Simulation summary

| Crystal | Space group | Case | Theory | E_f [eV per atom] |
|---|---|---|---|---|
| monoclinic TiGeNbTe4 | Pm | - | r²SCAN+rVV10 | -0.54 |
| tetragonal W4Al | I4/m | - | DFT-r2SCAN | -0.01 |
| monoclinic Ag2CdGeTe2Se2 | C2 | - | r²SCAN+rVV10 | -0.25 |
| monoclinic Sr2YBiSe5 | Cm | - | DFT-r2SCAN | -1.77 |
| monoclinic Cu3SF | P2_1 | - | r²SCAN+rVV10 | -0.57 |
| monoclinic NiTi2NbN5 | Cm | - | DFT-HSE06 | -1.07 |
| trigonal BeSiN2 | P3m1 | - | DFT-r2SCAN | -1.05 |
| orthorhombic Mg2SbN3 | Ccc2 | NM calculation | DFT-r2SCAN | -0.35 |
| tetragonal Fe2CoCu | P4/mmm | - | DFT-r2SCAN | 0.03 |
| orthorhombic PdGaS3 | Pnnm | - | r²SCAN+rVV10 | -0.55 |
| monoclinic Lu2HgSiO6 | P2_1/c | - | r²SCAN+rVV10 | -2.85 |
| monoclinic TiGaSn | P2 | - | DFT-r2SCAN | -0.29 |